Computed values

| Formula | Symmetry | System | Functional | Remark | Result |
|---|---|---|---|---|---|
| monoclinic Rb2LaYO4 | P2/m | - | HSE06 | - | highest phonon frequency at q = 0 for the cell used in the calculation 487.3 1/cm |
| cubic Sr2AlAsO6 | Fm-3m | - | PBEsol | - | static dielectric constant κ 18.4 |
| trigonal MoSiGe | P3212 | - | HISS | - | calculated band gap 0.63 eV |
| MnFe2Al3 | Cmmm | on the lattice of MnFe2Ga3 | r²SCAN | - | calculated band gap 0.00 eV |
| tetragonal BaCuSiGe2 | I4mm | - | r²SCAN | - | ΔEf -0.33 eV/atom |
| orthorhombic PdNiAuIn | Pmmm | (001)-plane biaxial strain: -2% | AM05 | - | volume per atom 15.0 A^3/atom |
| cubic Ti2RhZn | Fm-3m | - | PBEsol | without LO-TO splitting | highest phonon wavenumber at q = 0 (without LO–TO splitting) 231 1/cm |
| orthorhombic Mo2PtAu | Cmmm | - | PBEsol | - | volume per atom 15.4 A^3/atom |